| Compound | Symmetry | System | Method | Remark | Result |
|---|---|---|---|---|---|
| PdSi | Pnma | MnP-type structure, axes b < a < c, in tension along [001], other stresses relaxed | DFT-r2SCAN | - | E_strain at tensile strain ε = 15% 95.1 meV atom⁻¹; E_strain at tensile strain ε = 17.5% 118.3 meV atom⁻¹; E_strain at tensile strain ε = 20% 139.3 meV atom⁻¹ |
| interstitial H near the interface of amorphous Al2O3 on SnO(001) | - | 0.0 Å into the SnO from interface 1, bonded to 1 O at charge +1, bonded to 1 Sn at charge -1 | TASK | one site in one model; one charge is only metastable; includes a wider rearrangement of the stack; the H stays a proton, with its electrons on the stack's own atoms; the same calculation in HSE06 missed its lab check | energy of the +1/0 transition level relative to the valence-band edge of SnO 0.72 eV |
| amorphous In-Zn oxide (In:Zn = 5:1) | - | O atom (neighbours In at 2.05 Å (which has 4 O), In at 2.15 Å (5 O), In at 2.25 Å (5 O), In at 2.38 Å (6 O); 2.63 Å from the defect) at an O vacancy (charge +2; the missing O was bonded to 2 In and 2 Zn; nearest metals Zn at 2.3 Å, In at 2.4 Å, In at 2.4 Å, Zn at 2.7 Å and In at 3.8 Å), 1 eV broadening, energy scale calibrated to ZnO's measured peak | r2SCAN with a full core hole | such values missed their lab check; a learned potential made the glass | oxygen K-edge XAS onset (0.25 Mb cross-section threshold) 531.11 eV; intensity-weighted mean energy of the O K-edge absorption (528–548 eV) 538.23 eV; O K-edge XANES peak energy (peak 1 of 3) 533.0 eV; O K-edge photoabsorption peak location (no. 2 of 3) 538.2 eV; O K-edge XAS peak energy E_peak (3rd of 3) 540.7 eV |
| rhombohedral PtCoO2 | R-3m | delafossite structure, in shear on (0001) along [01-10], other stresses relaxed | DFT-PBEsol | the same calculation in r2SCAN missed its lab check | theoretical shear strength at the first true-stress peak 29.4 GPa |
| hydroxylated β-Ga2O3 substrate, (010) face, OH site density 5.8 nm^-2 (terminal) and 5.8 nm^-2 (bridging) | - | reaction OH* + H2S → SH* + H2O (surface group's replacement), 1.37 nm² cell | transition-state theory on ωB97M-V//r2SCAN+rVV10 | not checked against measurements; the barrier may be largely the molecule's release from another site | log10 r (r in s⁻¹ per free site), from the gas phase at 1 Torr and 100 °C 2.4; log10 r (r in s⁻¹ per free site), from the gas phase at 1 Torr and 200 °C 2.3; log10 r (r in s⁻¹ per free site), from the gas phase at 1 Torr and 300 °C 2.2; log10 r (r in s⁻¹ per free site), from the gas phase at 1 Torr and 400 °C 2.2; log10 k_ads→TS (k in s⁻¹) at 100 °C 7.1; log10 k_ads→TS (k in s⁻¹) at 200 °C 8.3 |
| Hf_Sn-doped Zn2SnO4 (P4122) at 25% site fraction, 3.1×10²¹ Hf/cm³ | - | periodic array of neutral dopants, at the undoped r2SCAN lattice, no spin-orbit coupling | TASK on r2SCAN geometries | not checked against measurements | free carriers per dopant in the host bands 0.00 |
| rock-salt CaO with 8 Zn for Ca in 16 formula units | - | one quasi-random cell, stress-free, space group P1, pseudocubic axes a ≤ b ≤ c | DFT (LDA) | the same calculation in r2SCAN+rVV10 missed its lab check | frequency of the a-polarised soft phonon 58 cm^-1; soft-mode frequency ω_s in the b direction 89 cm^-1; soft-mode frequency ω_s in the c direction 89 cm^-1; soft-mode fraction of the ionic dielectric tensor component ε_ion,aa 0.18; soft-mode fraction of the ionic dielectric constant along b 0.11; relative weight of the soft mode in the phonon part of the permittivity (E ∥ c) 0.12 |
| reaction Ru(cymene)(chd)* → Ru(cyclo[C(CH(CH2)(CH3))CHCHC(CH3)CHCH])(chd)* + H* on Ru(10-15) precovered with 0.6 cymene per nm² | - | 1.69 nm² cell, chd: 1,3-cyclohexadiene, cymene: p-cymene | RPBE//rev-vdW-DF2 | an adsorbate's ring lies on the surface, and has nearly left its metal; it may split as it lands; the search may have missed a lower arrangement of the layer | transition-state energy relative to the adsorbed reactant 0.79 eV |
| diamond cubic Si | - | defect pair of a gold substitutional and sodium in an interstitial position (Au(Si)–Na(i)), charge -1, spin 1/2, about C1 symmetry, nucleus: Si with 4 Si at 2.35 to 2.36 Å, 3.83 Å from the atom with the most spin | DFT-HSE06 | the isotropic part lacks core polarization | ²⁹Si Fermi contact term -22.0 MHz; silicon-29 dipolar hyperfine coupling constant (A∥ − A_iso)/2 -3.55 MHz |
| vitreous HfAl2O5 | - | reaction Hf-O + NH3 → Hf-NH2 + H-O of one molecule with one Hf-O bond, at one 1.95 Å bond picked for a low transition state, with the attacked Hf bonded to 6 O, and the leaving O to 1 Al and 1 Hf at an angle of 161° to the bond, with the molecule beside it, before it reacts | r2SCAN+rVV10 | a learned potential made the glass; other bonds change too | distance between the attacked Hf and the leaving O 2.09 Å; separation between the Hf under attack and the incoming molecule's N 2.63 Å; N(molecule)–H(transferred) distance 1.07 Å; interatomic distance between the departing O and the migrating H 1.54 Å |
| layered hexagonal GaN co-doped with 16.7 cat% Ca and 8.33 cat% Nb, held flat | - | stress-free, one quasi-random Ga36Ca8Nb4N48 cell | DFT (LDA) | not checked against measurements | relative energy with respect to the wurtzite phase 297.0 meV per formula unit |
| zinc blende Zn0.67Mg0.33O with Si on 2.08% of the cation sites and compensating vacancies on 2.08% of the cation sites | - | stress-free, one quasi-random Zn30Mg16SiO48 cell | DFT-PBEsol | not checked against measurements | relative energy with respect to the wurtzite phase 24.9 meV per formula unit |
| zinc blende Si0.5Ge0.5 | F-43m | palladium dopant on a silicon site (Pd(Si)), an ordered alloy, charge +1, spin 1/2, about C3v symmetry, nucleus: Ge with 4 Si at 2.40 to 2.41 Å, 7.96 Å from the atom with the most spin, mean of 3 alike | DFT-HSE06 | sensitive to the k-mesh; the isotropic part lacks core polarization | isotropic component of the germanium-73 hyperfine tensor -2.94 MHz; uniaxial part (A∥ − A_iso)/2 of the Ge-73 hyperfine tensor -0.75 MHz |
| amorphous indium gallium zinc oxide with an atomic ratio of In:Ga:Zn = 2:3:1 | - | Ga atom (with a share of the trapped electrons; neighbours O at 1.85, 1.90 and 1.93 Å; nearest metal Ga at 2.44 Å; 1.69 Å from the defect) at an O vacancy (charge 0; the missing O was bonded to 1 In and 2 Ga; nearest metals Ga at 1.7 Å, Ga at 1.8 Å, In at 2.6 Å, In at 3.2 Å and Zn at 3.5 Å) | DFT-r2SCAN | such values missed their lab check; a learned potential made the glass | NQCC C_Q for Ga-71 -13.2 MHz; asymmetry parameter of the nuclear quadrupole interaction 0.85 |
| a-Si3N4 (NH2 areal density = 4.3 nm⁻², NH areal density = 4.3 nm⁻²) | - | etch step (*N)3Si(NH2) + HF(g) + H2O(g) → (*N)2SiF(NH2) + *NH + H2O(g) (HF breaking the Si-N back bond, with H2O as the proton's relay), at the Si that starts bonded to N at 1.72, N at 1.75, N at 1.77 and N at 1.77 Å, whose 1.77 Å bond breaks, 1.16 nm² cell | r2SCAN+rVV10 | a proton is already shared or passed in the adsorbed state; one patch of a glass that a learned potential made; one site of one small amorphous model; the surface is metastable, as it has a lower form | zero-point energy term ΔZPE in the reaction barrier from the adsorbed state 0.01 eV; vibrational zero-point term in the energy of co-adsorption of both unreacted molecules 0.20 eV |
| gas-phase ion-pair formation e⁻ + La(vinyl)3 → La(vinyl)2⁺ + C2H3⁻ + e⁻ | - | - | r2SCAN-D4//ωB97X-D3(BJ) | not checked against measurements | thermochemical threshold E_th(0 K) 7.43 eV |
| tetragonal (P42/nmc) Hf0.5Zr0.5O2 with La on 6.25% of the cation sites, Gd on 6.25% of the cation sites and compensating vacancies on 3.12% of the O sites | - | stress-free, one quasi-random Hf14Zr14La2Gd2O62 cell | HSE06 on r2SCAN+rVV10 geometries | not checked against measurements; 4f levels left out | computed band gap E_g (counting any defect levels) 5.60 eV |
| single Sn adatom supported on a MoTe2 monolayer sheet | - | - | transition-state theory on HSE06//r2SCAN+rVV10 | the same calculation in r2SCAN+rVV10 missed its lab check on barriers; functionals disagree on its spin; the prefactor is assumed, and may be tenfold off; only a scale, as the barrier is under 3 kT | site-to-site jump frequency per path along the easiest direction at 250 °C 1.1e+12 s⁻¹; site-to-site jump frequency per path along the easiest direction at 400 °C 2.3e+12 s⁻¹ |
| AlH(CH3)2 on CH3-covered, Al-terminated Al3Ti(110) (CH3 coverage 8.6 nm⁻²) | - | 1.4 nm² cell | RPBE//rev-vdW-DF2 | the same calculation in rev-vdW-DF2 missed its lab check on clean surfaces; an adsorbed state may be short-lived; the layer has a lower arrangement that the search missed; the layer is metastable; it binds differently on the clean surface | E_ads − E_ads(clean surface), positive if weaker 0.88 eV |
| cubic W | Im-3m | atomic N adsorbate on the (110)-oriented surface, unreconstructed, with the step along [1-11], on the vicinal (5 4 -1) surface with terraces 11.6 Å wide, one N per 8.2 Å of step, with N at the step, bonded to 2 W of the step's foot, 1 W of the terrace and 1 W of the step's edge | DFT-PBEsol | - | vertical position with respect to the bulk-terminated step edge (positive upward) -0.92 Å; lateral offset from the unrelaxed step edge toward the lower terrace 2.10 Å; shortest N-W interatomic distance 2.08 Å |
| orthorhombic NiSi | Pnma | substrate-free layer, 1.17 nm thick, parallel to the (010) plane, 7 atomic layers, with 3.5 Cl atoms/nm² adsorbed in an ordered layer on the top face | PBEsol on rescaled r2SCAN geometries | this method missed its lab check on elements' work functions | mean work function φ (upper and lower surfaces) 4.96 eV |
| ferroelectric t-PbZr0.5Ti0.5O3(001) (P4mm) between (001)-oriented iridium plates with no voltage across them | - | 17 cation planes thick, ending in PbO, ordered alloy, fcc Ir strained to fit the film, abrupt single-domain model | PBEsol on r2SCAN+rVV10 geometries | the same calculation in HSE06 missed its lab check | electron barrier height for polarization directed away from the interface 1.17 eV; E_C − E_F at the interface that the polarisation points towards 1.24 eV; p-type SBH (polarization away from the interface) 1.22 eV; p-type SBH (polarization into the interface) 1.15 eV |
| interstitial H atom near the interface of SiO2 with GaN(1-100) | - | 1.9 Å into the amorphous SiO2 from interface 2, bonded to 1 O at charge +1, bonded to 1 Si at charge -1 | DFT-HSE06 | one site in one model; its depth differs with its charge; this method missed its lab check | energy of the +1/-1 transition level relative to the valence-band edge of GaN 3.12 eV; depth of the (+1/-1) level below the GaN conduction band minimum 0.10 eV; (+1/-1) charge transition level above the VBM of amorphous SiO2 4.32 eV; depth of the (+1/-1) defect level below the conduction band edge of amorphous SiO2 3.15 eV |
| 4H-SiC | - | defect pair of a phosphorus dopant on a silicon site and a vanadium dopant on a silicon site, 4H polytype, charge +1, spin 1/2, on the quasi-cubic site of Si and the quasi-cubic site of Si, about C1 symmetry, nucleus: V with 4 C at 1.95 to 2.00 Å, part of the defect and with the most spin | r2SCAN on HSE06 geometries | - | spin density integrated over the atom's Voronoi cell 0.973 electrons |